[DFT-r2SCAN] 4H-BaRuO3 in P63/mmc, (10-10) surface, ending in 2 O over BaRu2: workfunction = 4.14 eV
[DFT-r2SCAN] triclinic In2Co (11-1) in P-1, no. 2, In termination above Co: workfunction = 4.18 eV
[DFT-r2SCAN] cubic CuPt7 (111) in Fm-3m, no. 225, Pt3Cu termination above 4 Pt: workfunction = 5.56 eV
[DFT-r2SCAN] Co2Ir in Cm, (100) surface, ending in Ir over Co: workfunction = 4.82 eV
[DFT-r2SCAN] tetragonal InRuSc2C (110) in P4/mmm, no. 123, a half layer of Sc termination above RuInC: workfunction = 2.60 eV
[r²SCAN+rVV10] monoclinic Bi2Y6SbTe3 (001) in C2/m, no. 12, Bi termination above Y: workfunction = 4.41 eV
[DFT-r2SCAN] orthorhombic Au3Sc (010) in Pmmn, no. 59, ScAu termination above 2 Au: workfunction = 3.30 eV
[DFT-r2SCAN] rhombohedral Pt3Ba (10-14) in R-3m, no. 166, Pt termination above BaPt: workfunction = 3.90 eV
[DFT-r2SCAN] Sr2MgGa7 in P-4m2, (100) surface, ending in SrGa4 over SrMgGa3: workfunction = 3.81 eV
[DFT-r2SCAN] orthorhombic CrMnZnS4 (001) in Imma, no. 74, 2 S termination above 2 Mn: workfunction = 5.79 eV
[DFT-r2SCAN] tetragonal Zr4ON (101) in I4_1md, no. 109, O termination above Zr: workfunction = 3.55 eV
[DFT-r2SCAN] hexagonal Pt5La (10-11) in P6/mmm, no. 191, a half layer of Pt termination above Pt and LaPt2: workfunction = 4.67 eV
[DFT-r2SCAN] hexagonal Ru19La5P12 (21-30) in P-62m, no. 189, LaRu termination above RuP: workfunction = 3.68 eV
[DFT-r2SCAN] rhombohedral SrGa3B4O12 (10-11) in R32, no. 155, O termination above O and Ga: workfunction = 7.03 eV
[DFT-r2SCAN] CsCl-type LaZn in Pm-3m, (100) surface, ending in Zn over La: workfunction = 4.09 eV
[DFT-r2SCAN] tetragonal Ga2RuNi (111) in P4/mmm, no. 123, Ga2RuNi termination above Ga2RuNi: workfunction = 4.89 eV
[DFT-r2SCAN] tetragonal Cu3Sr2O4Cl2 (112) in I4/mmm, no. 139, Cu2O2 termination above Sr: workfunction = 4.41 eV
[DFT-r2SCAN] β′-Mg9Si5 (0001), Mg3Si termination above Si: workfunction = 3.13 eV
[DFT-r2SCAN] MgRu2Ga2 in P4/mbm, (110) surface, ending in half a plane of Mg over Ru: workfunction = 3.72 eV
[DFT-r2SCAN] tetragonal AuZrHf (001) in I4mm, no. 107, a half layer of Au termination above Zr: workfunction = 4.40 eV
[DFT-r2SCAN] tetragonal Rh2TbSi2 (103) in I4/mmm, no. 139, Rh termination above Si: workfunction = 4.20 eV
[DFT-r2SCAN] cubic ZnPtSc2 (100) in Fm-3m, no. 225, PtZn termination above 2 Sc: workfunction = 4.22 eV
[DFT-r2SCAN] tetragonal TaTiGe2Sb2 (101) in P4mm, no. 99, Sb termination above Ge: workfunction = 4.71 eV
[DFT-r2SCAN] SmPdGa in Pnma, (001) surface, ending in Sm over Pd: workfunction = 3.05 eV